1. (0001) calcium diiodide surface (P-3m1): r2SCAN+rVV10 semilocal electron affinity 2.86 eV, semilocal ionisation energy 6.59 eV
2. (001) Ba₃Si₂As₄ surface (C2/c): r2SCAN+rVV10 semilocal electron affinity 2.93 eV, semilocal ionisation energy 3.92 eV
3. (010) ScSbO₄ surface (Cmmm): r2SCAN+rVV10 semilocal electron affinity 5.60 eV, semilocal ionisation energy 7.94 eV
4. (110) ZnAl₂GeN₄ surface (I-42m): r2SCAN+rVV10 semilocal electron affinity 3.02 eV, semilocal ionisation energy 6.39 eV
5. MnCr2S4 (C2/m), (20-1) surface: r2SCAN+rVV10 semilocal electron affinity 4.46 eV, semilocal ionisation energy 5.37 eV
6. (100) pyrochlore lutetium dititanate surface (Fd-3m): r2SCAN+rVV10 (remark: a learned potential puts a cut that couldn't be used 0.24 J/m² lower) semilocal electron affinity 3.92 eV, semilocal ionisation energy 7.01 eV
7. CaPdF4 (I4/mcm), (100) surface: r2SCAN+rVV10 semilocal electron affinity 5.44 eV, semilocal ionisation energy 6.92 eV
8. diamond-cubic Ge (Fd-3m), (100) surface: r2SCAN+rVV10 semilocal electron affinity 4.16 eV, semilocal ionisation energy 4.61 eV [measured: Ge (Fd-3m): ionisation energy = 4.8 eV (vacuum-cleaved surface); Ge (diamond structure, Fd-3m): electron affinity = 4 eV (298 K)]
9. SrGa2Sb2O7 (R32), (0001) surface: r2SCAN+rVV10 (remark: about 1.9 eV more on a face of like energy) semilocal electron affinity 1.21 eV, semilocal ionisation energy 4.74 eV
10. lanthanum bismuth oxide LaBi₅O₉ (Cm), (010) face: r2SCAN+rVV10 (remark: a learned potential puts a cut that couldn't be used 0.21 J/m² lower; the crystal distorts in a learned potential) semilocal electron affinity 3.12 eV, semilocal ionisation energy 4.62 eV
11. (010) strontium tellurate surface (Pbcn): r2SCAN+rVV10 (remark: about 1.4 eV more on a face of like energy) semilocal electron affinity 2.70 eV, semilocal ionisation energy 5.92 eV
12. barium tantalum oxide Ba₂Ta₂O₇ (Cmcm), (010) face: r2SCAN+rVV10 semilocal electron affinity 3.99 eV, semilocal ionisation energy 7.38 eV
13. calcium magnesium sulfide CaMgS₂ (R-3m), (10-14) face: r2SCAN+rVV10 semilocal electron affinity 2.11 eV, semilocal ionisation energy 5.24 eV
14. (010) beta-lithium gallium oxide surface: r2SCAN meta-GGA semilocal electron affinity 3.22 eV, semilocal ionisation energy 7.19 eV
15. zinc gallium tin arsenide ZnGa₂SnAs₄ (I-42m), (110) face: r2SCAN+rVV10 semilocal electron affinity 4.44 eV, semilocal ionisation energy 5.08 eV
16. (001) LaCrOS₂ surface (Pnma): r2SCAN+rVV10 semilocal electron affinity 3.35 eV, semilocal ionisation energy 4.81 eV